First-principles data

Li<sub>4</sub>NiNbO<sub>6</sub> (C2, monoclinic) by r2SCAN+U shifted to the HSE06 gap => static index of refraction (electronic only) 2.15, high-frequency dielectric constant 4.62, n at 589 nm 2.28, long-wavelength birefringence 0.256, Δn at 589 nm 0.316, energy at which direct absorption first reaches 1 per micrometre 2.47 eV
CaBi<sub>4</sub>S<sub>7</sub> (Cm, monoclinic) by r2SCAN+rVV10 shifted to the HSE06 gap => static index of refraction (electronic only) 3.18, high-frequency dielectric constant 10.1, n at 589 nm 3.79, long-wavelength birefringence 0.259, Δn at 589 nm 0.544, energy at which direct absorption first reaches 1 per micrometre 1.88 eV